* PbFCl-type BaFI, uniaxial [100] strain of +1.6%, laterally clamped: mBJ (remark: doubtful) hole effective mass (harmonic mean over directions) 1.216 m₀
* In₇GaAs₆Sb₂ in Pm: PBEsol heat of formation -0.16 eV/atom
* Ru-Co compound Ru₃Co in P-6m2, (0001) biaxial strain, ε = -2%: PBEsol volume 12.3 A^3/atom
* beta′-AgZn in Pm-3m: PBE crystallographic density Dx 8.951 g/cm^3, mean nearest-neighbor separation 2.753 Å, a-axis length 3.179 Å, average distance from the Zn site to its 8 nearest neighbors 2.753 Å; vs lab value: a = 3.156 Å (CsCl type)
* MnCo7 in P4/mmm, +2.4% biaxial strain in the (001) plane, other dimensions held: PBEsol electronic density of states near the Fermi level (within about 0.2 eV) 1.541 states/eV per atom, spin polarization near the Fermi level -23.93 %, mean biaxial stress (tension positive) 8.189 GPa
* Hf₂SnSiO₈ in I-4m2, (001) in-plane biaxial strain of +3%, no out-of-plane cell relaxation: PET-OMAD-S (machine-learned potential) total energy per atom referenced to zero strain 26.22 meV atom⁻¹, mean biaxial stress (tension positive) 10.96 GPa
* Ti₅Nb₅Ge₆ (titanium niobium germanide) in Amm2, +3.6% strain applied along the [100] axis: PBEsol a-axis length 5.451 Å, cell parameter along the b axis 13.04 Å, cell parameter along the c axis 7.566 Å, crystallographic density Dx 7.036 g/cm^3, mean nearest-neighbor separation 2.591 Å, smallest first-neighbour distance of germanium 2.545 Å
* Fe-Ir-Sn compound FeIr₃Sn₄ in R3: RPBE (remark: not the ground state) net magnetic moment μ 0.19 μB/atom
* Ca-Pb-Ga compound Ca₂Pb₃Ga₃ in P-4m2: PET-MAD-S 1.6 (machine-learned potential) heat of formation -0.29 eV/atom
* Ti-Ag compound Ti₂Ag in P6₃/mmc, lattice fixed to that of Ti₂Ga: PBE net magnetic moment μ 0.54 μB/atom
* Hf₂TiN₃ (hafnium titanium nitride) in C2/m, +1.2% strain applied along the [001] axis: PBE calculated bandgap 0.00 eV
* cubic barium zirconate in Pm-3m: GW (G0W0 from PBE) calculated bandgap 4.60 eV; vs lab value: band gap 5.3 eV (cubic perovskite)
* Pb₃HfTi₂O₉ (lead hafnium titanium oxide) in Cmmm: MACE-MPA-0 (machine-learned potential) (remark: without LO-TO splitting) highest-frequency Γ mode without LO–TO splitting 797 cm⁻¹
* HfSnS₂Se₂ in P3m1: PBEsol conduction-band effective mass 0.46 m₀
* VWO₅ (vanadium tungsten oxide) in Pmc2₁: PBE (remark: doubtful: it includes the strain energy of another functional's geometry) heat of formation -2.19 eV/atom
* InGa₃Se₃S in P3m1, at p = 1 GPa: PET-OMat-S+D3(BJ) (machine-learned potential) volume 24.0 A^3/atom
* Ni₄GeSi₃ in Amm2, (001) biaxial strain, ε = +0.75%: PBEsol electronic density of states near the Fermi level (within about 0.2 eV) 0.295 states/eV per atom, total energy per atom referenced to zero strain 1.217 meV atom⁻¹, mean biaxial stress (tension positive) 2.179 GPa
* Ti2TaRu3 in Cmmm: PET-OMAD-S (machine-learned potential) (remark: without LO-TO splitting) highest-frequency Γ mode without LO–TO splitting 310 cm⁻¹
* TiCoSi (titanium cobalt silicide) in P-62m, (0001) biaxial strain, ε = +1%: revPBE electronic density of states near the Fermi level (within about 0.2 eV) 0.883 states/eV per atom, total energy per atom referenced to zero strain 2.840 meV atom⁻¹, mean biaxial stress (tension positive) 2.374 GPa
* SnSeTe in P63mc, at 1.5 GPa: PBE+D3(BJ) relative volume variation -2.783 %
* Sr₂HfTiO₆ (strontium hafnium titanium oxide) in I4/m: PBE heat of formation -3.38 eV/atom
* Ni₂GeSi in Pmc2₁, (001) biaxial strain, ε = +3%: PBE+rVV10L volume 13.3 A^3/atom
* Mo₂STe₃ in P3m1, (0001) biaxial strain, ε = -1%: LDA (remark: doubtful) conduction-band effective mass 0.54 m₀
* hcp magnesium in P6₃/mmc: vdW-DF2 ⟨ρλ⟩ (orientational average) 9.086 10⁻¹⁶ Ω m², basal-plane resistivity scaling figure of merit (ρ0λ) 9.611 10⁻¹⁶ Ω m², ρλ along the c-axis 8.190 10⁻¹⁶ Ω m², Hill-averaged Poisson ratio 0.268, aggregate compressional wave velocity VP 5.856 km/s, transverse elastic wave velocity in the polycrystal 3.297 km/s; vs lab value: Poisson's ratio 0.291 (293 K, isotropic aggregate), longitudinal speed of sound 5797 m/s, or 5.797 km/s (hcp, polycrystal), transverse speed of sound 3.1 km/s (293 K)
* cubic BaTiO3 in Pm-3m: PBE isotropic shear modulus μ (Hill approximation) 106.2 GPa, aggregate Young's modulus Y (VRH) 261.9 GPa, elastic stiffness c11 281.8 GPa, elastic stiffness c12 104.9 GPa, elastic stiffness c44 119.9 GPa; vs lab value: Young's modulus 120 GPa (cubic, ceramic, above Tc), C11 214 GPa (cubic), C12 140 GPa (cubic), C44 119 GPa (cubic); BaTiO3 (P4mm): shear modulus 37 GPa (298 K)
* K₂B₂VO₆ in R-3m: PBE+U volume 12.3 A^3/atom
* TiPtSe₂Te₂ in P3m1, (0001) in-plane biaxial strain of +1.5%, no out-of-plane cell relaxation: LDA (remark: doubtful: the average over energy may be far from the value at the Fermi level itself, and can even change the other way) electronic density of states near the Fermi level (within about 0.4 eV) 0.422 states/eV per atom
* CaSO₄ (calcium sulfate) in F-43m, -2% strain applied along the [111] axis: RPBE (remark: doubtful) hole effective mass (harmonic mean over directions) 3.992 m₀
* Sn₂Ge₃SiN₈ in C2, (001) biaxial strain, ε = +3.6%: PBE total energy per atom referenced to zero strain 31.27 meV atom⁻¹, mean biaxial stress (tension positive) 10.86 GPa
* In₃Al₅P₈ (indium aluminum phosphide) in P3m1: PET-MAD-S 1.6 (machine-learned potential) volume 22.4 A^3/atom
* Mg₆SSe₅ in Cm: PET-OMAD-S (machine-learned potential) heat of formation -1.25 eV/atom
* Ti₂NbVSi₄ (titanium niobium vanadium silicide) in Pmmm, (001) biaxial strain, ε = +1.5%: PET-MAD-S 1.6 (machine-learned potential) volume 14.6 A^3/atom